BaAu2Al3 intermetallic in Cmcm, orthorhombic by r²SCAN -> interband ε2 at 3 eV 14, interband ε2 at 5 eV 4.8
PbAg2GeF8 in P2/m, monoclinic by r²SCAN -> nearest-neighbour Ge–F distance 1.79 Å, nearest-neighbour Ag–F distance 2.36 Å, nearest-neighbour Pb–F distance 2.48 Å
MgCu5Au7 intermetallic in Imm2, orthorhombic by r²SCAN -> interband ε2 at 0.5 eV 108, interband ε2 at 0.75 eV 59, interband ε2 at 1 eV 27, interband ε2 at 1.25 eV 15, interband ε2 at 1.5 eV 11, interband ε2 at 2 eV 8.5
WRhZn intermetallic in P4/nmm, tetragonal by r²SCAN -> electronic DOS at the Fermi energy 0.30 per eV per atom
KLa2TaO6 (potassium lanthanum tantalum oxide) in C2/m, monoclinic by r²SCAN -> electron density-of-states effective mass 3.9 m0, electron effective density of states (Nc) at 300 K 1.9e+20 per cm³, E_CB2 − E_CB1 0.60 eV, hole effective mass 5.5 m0, hole density-of-states effective mass 12 m0, Nv at 300 K 1e+21 per cm³
ScMgCu2 intermetallic in Fm-3m, cubic by r²SCAN -> 11 component of the elastic stiffness tensor in Voigt notation 125 GPa, 12 component of the elastic stiffness tensor in Voigt notation 69.2 GPa, 44 component of the elastic stiffness tensor in Voigt notation 56.9 GPa
NaCu2NiCl6 (sodium copper nickel chloride) in P-1, triclinic by HSE06 -> theoretical E_gap 0.14 eV
Ba3InSb3 in Pnma by r2SCAN+rVV10 -> mean net atomic charge of Ba from Bader analysis 1.30 e, mean net atomic charge of In from Bader analysis 0.31 e, mean net atomic charge of Sb from Bader analysis -1.40 e
Pd6Ga2Al intermetallic in P42/mnm, tetragonal by r²SCAN -> unscreened plasma energy of the conduction electrons 5.28 eV, minimum unscreened ħω_p over polarizations 4.79 eV, negative of the ratio of the real to the imaginary part of the permittivity at 633 nm 0.60, opaque-surface solar absorptance α_sol 32 %, visible transmittance T_vis at a film thickness of 10 nm 34 %, spectral width of the indefinite-permittivity range 0.00 eV
Ca(H2PO4)2·H2O in P-1 by r2SCAN + spin-orbit coupling -> valence-band spin splitting Δv 0.00 meV, valence-band spin-splitting strength αv 0.00 eV Å, spin-orbit-induced spin splitting in the conduction band 0.00 meV, coefficient α of the linear-in-k spin splitting in the conduction band 0.00 eV Å
FeRhIr3B3 (iron rhodium iridium boride) in Pmmm, orthorhombic by r²SCAN -> Fermi-level DOS projected onto Fe 3d orbitals (per eV per Fe atom) 0.63, Fermi-level DOS projected onto Rh 4d orbitals (per eV per Rh atom) 0.39, Fermi-level DOS projected onto Ir 5d orbitals (per eV per Ir atom) 0.37, Fermi-level DOS projected onto B 2p orbitals (per eV per B atom) 0.10
CrPt9Sn2 intermetallic in P4/mmm, tetragonal by r²SCAN -> nearest-neighbour Cr–Pt distance 2.76 Å, minimum Pt–Pt interatomic distance 2.76 Å, nearest-neighbour Pt–Sn distance 2.81 Å
telluronevskite (Bi3TeSe2) in P-3m1 by r2SCAN+rVV10 -> shear modulus μ 19.1 GPa, Young's modulus E 48.3 GPa, Poisson's ratio 0.26, crystal density 7.97 g/cc, bulk modulus of elasticity 30.7 GPa, Ranganathan–Ostoja-Starzewski anisotropy index 2.1
Sr3Al2Si4 in C2/m by r²SCAN -> electric field gradient Vzz at Al 0.56 ×10²¹ V/m², asymmetry parameter η of the Al EFG tensor 0.17, absolute value of eQV_zz/h at the aluminum nucleus 1.98 MHz, highest ν_NQR(Al) 0.591 MHz
AlPbBrCl4 in C2/m, monoclinic by r2SCAN+rVV10 -> average QTAIM atomic volume of Pb 25.3 Å³, average QTAIM atomic volume of Al 4.6 Å³, average QTAIM atomic volume of Br 40.7 Å³, average QTAIM atomic volume of Cl 35.6 Å³
Y2Ni2Ge in C2/c by r²SCAN -> mean net atomic charge of Y from Bader analysis 1.55 e, mean net atomic charge of Ni from Bader analysis -1.02 e, mean net atomic charge of Ge from Bader analysis -1.07 e
vivianite (Fe3(PO4)2·8H2O) by r2SCAN+U+rVV10 -> volume scaling exponent of the magnetic moment 0.01, bulk modulus of elasticity 46.3 GPa
KSrPmBr6 (potassium strontium promethium bromide) in P-31c, trigonal by r2SCAN+rVV10 -> nearest-neighbour Pm–Br distance 2.87 Å, nearest-neighbour Sr–Br distance 3.03 Å, nearest-neighbour K–Br distance 3.25 Å
Mg16TaAl12 in I-43m by r²SCAN -> electric field gradient Vzz at Ta 0.00 ×10²¹ V/m², electric field gradient Vzz at Al -0.54 ×10²¹ V/m², asymmetry parameter η of the Al EFG tensor 0.78, absolute value of eQV_zz/h at the aluminum nucleus 1.92 MHz, highest ν_NQR(Al) 0.526 MHz
GaPaF6 (gallium protactinium fluoride) in Fm-3m, cubic by r²SCAN -> electron density-of-states effective mass 43 m0, electron effective density of states (Nc) at 300 K 7.1e+21 per cm³, E_CB2 − E_CB1 0.56 eV, hole effective mass 2.7 m0, hole density-of-states effective mass 6.1 m0, Nv at 300 K 3.7e+20 per cm³
HoCuPb in P63/mmc by r²SCAN -> absorption cross section per particle volume (C_abs/V) for a small sphere immersed in water, 400 to 700 nm 17 μm²/μm³, absorption cross section per particle volume (C_abs/V) for a small sphere immersed in water, 700 to 1350 nm 4.3 μm²/μm³
CePt4Ge12 in Im-3 by r²SCAN -> unsigned on-site spin magnetic moment (Ce, w/ SOC) 1.00 μ_B
HfSn(BO3)2 in R-3 by r²SCAN -> mean atomic volume 12.0 Å³ per atom
hilgardite-1A (Ca2B5O9Cl·H2O) by r²SCAN -> [01−1] hole mass 2.1 m0, hole effective mass along a direction 2° from [011] 7.1 m0
TiCl4 (titanium chloride) in P21/c, monoclinic by r2SCAN+rVV10 -> bulk modulus divided by modulus of rigidity 1.53, vl 2.65 km s⁻¹, vt 1.57 km s⁻¹, average speed of sound 1.74 km s⁻¹, TD 169 K, κL,min 0.34 W/m-K
CuCoP2O8 in P21/m, monoclinic by r2SCAN+U -> occupation n_2p per O atom 5.0, centre of gravity of the occupied O 2p states with respect to the top of the valence band -3.06 eV
Y7Ag3 intermetallic in P63mc, hexagonal by r²SCAN -> occupation n_4d per Y atom 2.0, mean energy of the filled yttrium 4d states measured from the Fermi level -1.18 eV, occupation n_4d per Ag atom 9.7, mean energy of the filled silver 4d states measured from the Fermi level -5.46 eV
FeNi3 intermetallic in P63/mmc, hexagonal by r²SCAN -> total magnetic moment per atom 1.31 μB/atom [measured: Fe0.25Ni0.75 (Pm-3m): saturation moment per atom 1.22 μB (single crystal, 300 K, atomically ordered, volume magnetization)]
MnGeTeO6 in P-31c, trigonal by r2SCAN+U -> occupation n_3d per Mn atom 5.1, centre of gravity of the occupied Mn 3d states with respect to the top of the valence band -1.77 eV, occupation n_4s per Ge atom 0.6, centre of gravity of the occupied Ge 4s states with respect to the top of the valence band -8.32 eV, occupation n_4p per Ge atom 0.9, centre of gravity of the occupied Ge 4p states with respect to the top of the valence band -5.34 eV
Ba4AgAu intermetallic in C2/c, monoclinic by r2SCAN+rVV10 -> electric field gradient Vzz at Ag -0.68 ×10²¹ V/m², asymmetry parameter η of the Ag EFG tensor 0.49
CaMgAgZn intermetallic in F-43m, cubic by r²SCAN -> real part of the dielectric function at 633 nm -16, imaginary part of the dielectric constant at a wavelength of 633 nm 5.3
Rb2NpF6 (rubidium neptunium fluoride) in P-31m, trigonal by r²SCAN -> distance to the convex hull 49 meV atom⁻¹, cohesion energy 4.82 eV atom⁻¹, crystal density 4.40 g/cc, spin-orbit-corrected formation energy per atom -3.580 eV atom⁻¹